DFT results

Calculations on the (11-20) As2Mg2Sr surface in P-3m1 (13.2 Å slab) with HSE06 yield an electron affinity χ of 2.71 eV.
With HISS, we obtain for a two-dimensional (2D) nanosheet of Hf2S6Sn an electron affinity χ of 5.60 eV.
Calculations on the (001) RhSSb surface in P213 (9.0 Å slab) with r2SCAN yield an electron affinity χ of 4.73 eV.
Calculations on the (010) AlGaS2Se surface in Cm (5.6 Å slab) with HISS (remark: doubtful: the cells may differ in a second way, such as a distortion that only some of them made, so their differences needn't come from the stated change) yield an electron affinity χ of 3.82 eV.
With HSE06, we obtain for the (100) AcNaPb2S4 surface in I4/mmm (14.8 Å slab) an electron affinity χ of 2.95 eV.
With HSEsol, we obtain for the (100) Br4Fr5I surface in Immm (10.5 Å slab) an electron affinity χ of 1.59 eV.
Calculations on the (010) surface of NiWO4 in P2/c (16.9 Å film) with HSE06 (remark: not the ground state) yield an electron affinity χ of 5.53 eV.
Calculations on the (11-20) CrFrSe2 surface in R3m (7.7 Å slab) with HSE06 yield an electron affinity χ of 2.03 eV.
With sX-LDA, we obtain for a neutral S-site vacancy (V_S) (site 2 of 3) in a sheet of S3Sb2 (30-site supercell) an electron affinity χ of 4.15 eV.
Calculations on a neutral S-site vacancy (V_S) (site 8 of 9) in a sheet of Mo3S9SeW2 (30-site supercell) with r2SCAN (remark: doubtful) yield an electron affinity χ of 4.76 eV.
Calculations on a two-dimensional (2D) nanosheet of Pt2STe3 with r2SCAN yield an electron affinity χ of 4.34 eV.
Calculations on a two-dimensional (2D) nanosheet of Se3Zr in P21/m (1 layer thick) with r2SCAN+D3(BJ) yield an electron affinity χ of 4.76 eV.
With HSE06, we obtain for the (10-11) ilmenite-type O3SnZn surface (8.7 Å slab) an electron affinity χ of 4.92 eV.
With r2SCAN, we obtain for the (10-10) surface of CeSn in P63/mmc (7.5 Å film) an electron affinity χ of 4.21 eV.
With LDA, we obtain for the (010) Be2Te3Zn surface in Cc (6.1 Å slab) an electron affinity χ of 3.88 eV.
With HISS, we obtain for the (010) Ag2Se2SnTe surface in Cmc21 (7.5 Å slab) an electron affinity χ of 4.04 eV.
Calculations on the (100) BLiMgN2 surface in I-4m2 (3.8 Å slab) with PBEsol yield an electron affinity χ of 2.22 eV.
With r2SCAN+rVV10, we obtain for the (110) Te4Tl4Zr surface in C2/m (8.1 Å slab) an electron affinity χ of 3.53 eV.
Calculations on a two-dimensional (2D) nanosheet of ilmenite O3SnTi (1 layer thick) with r2SCAN+rVV10 yield an electron affinity χ of 3.27 eV.
With PBEsol+D3, we obtain for the (11-20) surface of GaAl2As3 in P3m1 (6.0 Å film) an electron affinity χ of 4.89 eV.
With LDA, we obtain for the (100) C2Mg surface in P42/mnm (3.9 Å slab) an electron affinity χ of 3.48 eV.
With HSE06, we obtain for the (100) BiCuS2 surface in Fdd2 (9.5 Å slab) an electron affinity χ of 3.46 eV.
Calculations on the (010) CdGe2O5 surface in P-1 (9.9 Å slab) with HSE06 yield an electron affinity χ of 4.50 eV.
Calculations on a sheet of SiTe2 with r2SCAN yield an electron affinity χ of 3.62 eV.
With r2SCAN, we obtain for the (11-20) surface of RbErO2 in R-3m (5.2 Å film) an electron affinity χ of 1.43 eV.
With HSE06, we obtain for the (11-20) surface of 2H-YCuO2 in P63/mmc (3.5 Å film) an electron affinity χ of 2.00 eV.
With LDA, we obtain for a two-dimensional (2D) nanosheet of BiSbTe3 in Pmn21 (1 layer thick) an electron affinity χ of 4.20 eV.
With HSE06, we obtain for the (100) GeMg2O8Sn2 surface in C2/m (5.0 Å slab) an electron affinity χ of 3.58 eV.
Calculations on the (11-20) Al4AsGaSb4 surface in R3m (8.6 Å slab) with HSE06 yield an electron affinity χ of 3.91 eV.
Calculations on a sheet of Bi2Sb2Ga2Te9 in C2/m (2 layers) with r2SCAN+rVV10 yield an electron affinity χ of 4.73 eV.
With PBEsol+D3(BJ), we obtain for the (010) CaGaLiN2 surface in P21/c (13.8 Å slab) an electron affinity χ of 2.11 eV.
Calculations on the (11-20) BaO6PtTe surface in P312 (7.9 Å slab) with optPBE-vdW (remark: doubtful: the cells may differ in a second way, such as a distortion that only some of them made, so their differences needn't come from the stated change) yield an electron affinity χ of 5.11 eV.